1. (011̄2)-oriented LaMgNi₂Sn₂ surface (P3̄m1): r2SCAN (remark: on (01−12), with the saddle 0.37 eV below the gas) barrier to splitting gaseous NH3 in r2SCAN 0.00 eV
2. Sr2ZnAl3 (Cm): r2SCAN density 3.61 g/cm³, energy above competing phases 13 meV/atom, cohesive energy 2.93 eV/atom, states at Fermi level 0.37 per eV per atom
3. Mg₂Rh₃Sn (Cmmm): r2SCAN net magnetic moment 0.00 μB per atom
4. BHg₃O₇Sb (Pna2₁): r2SCAN electronic permittivity by r2SCAN 4.72